{"compound": "quartz (silicon dioxide)", "space_group": "No. 154", "system": "defect pair of Ge on the Si site and N on the O site, q = -1", "method": "r²SCAN", "remark": "such values missed their lab check", "O 1s XPS binding energy shift from the pristine host (initial-state approximation, one atom 2.2 Å away from the defect center) [eV]": -1.29, "Si 2p XPS binding energy shift from the pristine host (initial-state approximation, one atom 2.2 Å away from the defect center) [eV]": -1.99, "initial-state O 1s core-level binding-energy shift relative to the perfect crystal (single atom 2.3 Å from the defect center, lower value of the 2 inequivalent sites at that distance) [eV]": -1.32, "initial-state chemical shift of the oxygen 1s binding energy, referenced to the perfect lattice, for the atom with the higher value of 2 distinct kinds lying 2.3 Å from the centre of the defect [eV]": -1.26, "O 1s XPS binding energy shift from the pristine host (initial-state approximation, one atom 3.0 Å away from the defect center) [eV]": -1.22, "Si 2p XPS binding energy shift from the pristine host (initial-state approximation, one atom 3.1 Å away from the defect center) [eV]": -0.99}
{"compound": "monoclinic hafnium dioxide", "space_group": "No. 14", "system": "defect pair of Sn on the Hf site and Sn on the Hf site, q = 0", "method": "r²SCAN", "remark": "such values missed their lab check", "O 1s XPS binding energy shift from the pristine host (initial-state approximation, one atom 1.2 Å away from the defect center) [eV]": 0.18, "O 1s XPS binding energy shift from the pristine host (initial-state approximation, one atom 1.5 Å away from the defect center) [eV]": -0.11, "O 1s XPS binding energy shift from the pristine host (initial-state approximation, one atom 2.5 Å away from the defect center) [eV]": 0.08, "O 1s XPS binding energy shift from the pristine host (initial-state approximation, one atom 2.6 Å away from the defect center) [eV]": 0.24, "mean initial-state O 1s binding energy shift of 2 atoms at 2.8 Å from the defect centre, relative to the pristine crystal [eV]": 0.09, "mean initial-state O 1s binding energy shift of 2 atoms at 3.1 Å from the defect centre, relative to the pristine crystal [eV]": 0.11}